Simulation summary

r²SCAN predicts that the strontium plutonium ruthenium oxide Sr₂PuRuO₆ (space group P2₁/c) has a site-projected magnetic moment of Pu of 3.45 μ_B and a site-projected magnetic moment of Ru of -1.08 μ_B.

r2SCAN+U+rVV10 gives AgCuBr4 (space group C2/c) a hull distance of 12 meV atom⁻¹ and a D_calc of 5.05 g/cm^3.

r²SCAN predicts that the rhodium indium arsenide Rh₄InAs₃ (space group Imm2) has a CIE L* of 77, an a* value of 0.00, a CIE 1976 b* coordinate of 7 and a CIELAB chroma C* of 7.

r²SCAN gives Sc₅Ir₄Ga intermetallic (space group P4/mmm) an atomic volume of 17.0 Å3/atom.

r2SCAN+rVV10 gives C₂₀H₁₈Br₄Cl₂I₂N₂O₂ (space group P1̄) an atomic volume of 13.0 Å3/atom.

r2SCAN+rVV10 gives the yttrium tin antimonide Y₄SnSb₂ (space group I4̄2d) a density of states at the Fermi level with spin-orbit coupling of 0.48 per eV per atom.

r²SCAN gives the scandium nickel antimonide Sc₁₂Ni₆Sb (space group Im3̄) a Ni–Ni nearest-neighbor distance of 2.38 Å, a Sc–Ni nearest-neighbor distance of 2.41 Å and a Sc–Sb nearest-neighbor distance of 3.21 Å.

r²SCAN gives SrCoRhGe2 (space group I-4m2) a Vzz at the Sr nucleus of -4.45 ×10²¹ V/m², an EFG asymmetry parameter η at the Sr site of 0.01, a magnitude of the Sr quadrupole coupling constant of 32.8 MHz, a highest ν_NQR(Sr) of 5.47 MHz, a Vzz at the Co nucleus of -2.93 ×10²¹ V/m² and an EFG asymmetry parameter η at the Co site of 0.11.

r²SCAN predicts that ScZr₂Nb intermetallic (space group P4/mmm) has a logarithmic volume derivative of the magnetic moment of 1.47 and a K of 84.0 GPa.

r2SCAN+rVV10 gives BaSr₂Zn₂Ga₂ intermetallic (space group R3̄m) an unscreened free-carrier plasma energy ħω_p of 3.06 eV, a minimum Drude plasma frequency over polarization directions of 2.02 eV, a lowest volume plasmon energy Ep of 2.84 eV, a photon-energy span of the clear window above the plasmon of 0.00 eV, a plasmonic figure of merit −ε′/ε″ at 633 nm of 0.99 and a solar-weighted absorptance of an optically thick sample of 41 %.

r²SCAN gives FeRh3Ga4 (space group P4/mmm) (remark: metallic, and in good metals electrons carry most of the heat) a B/G of 2.33, a longitudinal wave velocity of 5.28 km/s, a shear wave velocity of 2.76 km/s, a Debye-averaged speed of sound of 3.09 km/s, a Debye characteristic temperature of 387 K and a theoretical minimum κL of 1.1 W m-1 K-1.

r²SCAN predicts that MgBe2P2 (space group P-3m1) has an average QTAIM atomic volume of Mg of 5.8 Å^3, an average QTAIM atomic volume of Be of 2.2 Å^3 and an average QTAIM atomic volume of P of 30.6 Å^3.

r2SCAN+U gives the sodium tungsten fluoride Na₂WF₇ (space group C2/c) a Vzz at the Na nucleus of 0.61 ×10²¹ V/m², an EFG asymmetry parameter η at the Na site of 0.61, a magnitude of the Na quadrupole coupling constant of 1.53 MHz, a highest ν_NQR(Na) of 0.809 MHz, a Vzz at the W nucleus of 31.0 ×10²¹ V/m² and an EFG asymmetry parameter η at the W site of 0.02.

r²SCAN gives ScZr₂Pt₉ intermetallic (space group P4/mmm) a Zr–Pt nearest-neighbor distance of 2.81 Å, a Pt–Pt nearest-neighbor distance of 2.83 Å and a Sc–Pt nearest-neighbor distance of 2.83 Å.

r²SCAN predicts that the barium manganese zirconium sulfide Ba₂MnZrS₆ (space group P2₁/c) has a highest spin moment in any atom-centred sphere of 3.17 μ_B and an energy of the most stable non-altermagnetic spin configuration with respect to the most stable altermagnetic one of -0.4 meV per magnetic atom.

r2SCAN+rVV10 shifted to the HSE06 gap gives the barium tin sulfide BaSnS₂ (space group Pmn2₁) a static index of refraction (electronic only) of 2.81, an optical dielectric constant of 7.89, a refractive index n (λ = 589 nm) of 3.11, a long-wavelength refractive-index anisotropy of 0.114, an optical anisotropy Δn (589 nm) of 0.751 and a direct absorption edge (α = 1 μm⁻¹) of 1.39 eV.

r2SCAN+U gives the lithium iron tungsten oxide Li₄FeW₃O₁₂ (space group P2) a DOS effective mass md* of the conduction band of 1.8 mₑ, an effective density of states in the conduction band at 300 K of 5.9e+19 cm⁻³, an E(next same-spin CB) − E(lowest CB) of 0.16 eV, an energy separation to the opposite-spin conduction band minimum of 0.06 eV, a hole eff. mass of 21 mₑ and a density of states effective mass of holes of 8.5 mₑ.

r²SCAN predicts that the calcium palladium gold arsenide Ca₂Pd₃AuAs₄ (space group P4̄m2) has a compression modulus of 98 GPa.

r²SCAN gives ordered Mg₂IrSn₀.₅Ge₀.₅ (space group P6̄m2) a mean imaginary dielectric constant ε₂ due to interband transitions at wavelengths of 800 to 2500 nm of 13.

r²SCAN gives La₅Au₄In intermetallic (space group P4/mmm) a 5s-projected electron count per In site in the occupied bands of 1.2, an indium 5s band centre (filled states only, Fermi level at zero) of -5.29 eV, a 5p-projected electron count per In site in the occupied bands of 2.0 and an indium 5p band centre (filled states only, Fermi level at zero) of -1.41 eV.

r2SCAN+rVV10 predicts that (C₄H₆O₂N₂)(C₂H₂O₄)·2H₂O (space group P1̄) has an average C Bader charge of 1.22 e, an average H Bader charge of 0.45 e, an average O Bader charge of -1.25 e and an average N Bader charge of -1.33 e.

r²SCAN gives Cs₄CdGe₂O₇ (space group P1̄) an average Cs Bader charge of 0.86 e, an average Cd Bader charge of 1.17 e, an average Ge Bader charge of 2.38 e and an average O Bader charge of -1.34 e.

r2SCAN+rVV10 shifted to the HSE06 gap gives Pb₃O₂I₂ (space group Pnma) a static index of refraction (electronic only) of 2.43, an optical dielectric constant of 5.89, a refractive index n (λ = 589 nm) of 2.60, a long-wavelength refractive-index anisotropy of 0.031, an optical anisotropy Δn (589 nm) of 0.048 and a constringence of 11.

r²SCAN predicts that Hf₂NbCo₂ intermetallic (space group Immm) has a reflectivity for light of wavelength 450 nm of 57 %, a reflectivity for light of wavelength 550 nm of 62 %, a reflectivity for light of wavelength 633 nm of 62 % and a reflectivity for light of wavelength 650 nm of 62 %.